DFT results

compound & symmetry & theory & remark & hole conductivity effective mass (directional harmonic mean) [m0] & experimental value \\
\hline
MgCu2SiTeS3 & Pmn21 & r²SCAN & doubtful & 0.840 & - \\
monoclinic gallium(II) telluride & - & rev-vdW-DF2 & - & 0.234 & hole mass 1.34 m_e (monoclinic) \\
CaTi2WO8 & C2/m, monoclinic & r²SCAN & - & 2.095 & - \\
InGaSSe & P3m1 & r2SCAN+D3(BJ)-ATM & - & 0.383 & - \\